Calculated properties

formula  functional  remark  result
gas-phase silylation Mo(CH2CHCH2)Cp(CO)2 + SiH2Cl2 → Mo(SiHCl2)Cp(CO)2 + CH3CHCH2  r2SCAN-D4//ωB97X-D3(BJ)  not checked against measurements; part of the path wasn't followed, so the barrier may be higher  activation enthalpy ΔH‡ at 298 K for the singlet pathway from isolated reactants 86.2 kJ/mol
SiCl<sub>4</sub> + CH<sub>3</sub>SH → SiCl<sub>3</sub>SCH<sub>3</sub> + HCl (gas-phase protonolysis)  PW6B95-D3(BJ)//ωB97X-D3(BJ)  the same calculation in ωB97M-V missed its lab check on activation energies  activation enthalpy ΔH‡ at 298 K for the singlet pathway from isolated reactants 120.5 kJ/mol
gas-phase proton-transfer ligand exchange between MoOCl3 and (CH3)2NNH2 forming MoO(CH3N(CH3)NH)Cl2 + HCl  PBE0-D3(BJ)//ωB97X-D3(BJ)  the same calculation in ωB97M-V missed its lab check on activation energies  enthalpy barrier at 298 K with respect to the free reactants on the doublet potential energy surface -33.6 kJ/mol
Sn(CH<sub>3</sub>)Cl<sub>3</sub> + HCl → SnCl<sub>4</sub> + CH<sub>4</sub> (gas-phase protonolysis)  PBE0-D3(BJ)//ωB97X-D3(BJ)  the same calculation in ωB97M-V missed its lab check on activation energies  activation enthalpy ΔH‡ at 298 K for the singlet pathway from isolated reactants 129.7 kJ/mol